the reaction TaF5* + AlH2* → TaF4* + AlH2F* on Al-terminated Al3Ta(110) by rev-vdW-DF2 -> d_TS(Ta-F), breaking bond 2.62 Å, d_TS(F-Al), forming bond 2.70 Å, rigid-slab imaginary frequency at the first-order saddle point, given as a positive number 141 cm^-1, q_ads(TS), net Bader charge -2.56 e, E_ZPE(TS) − E_ZPE(IS) -0.01 eV
reaction TaNF* → TaN* + F* on N-terminated ε-TaN(10-11) by rev-vdW-DF2 -> d_TS(Ta-F), breaking bond 2.76 Å, rigid-slab imaginary frequency at the first-order saddle point, given as a positive number 137 cm^-1, q_ads(TS), net Bader charge -1.13 e, E_ZPE(TS) − E_ZPE(IS) -0.01 eV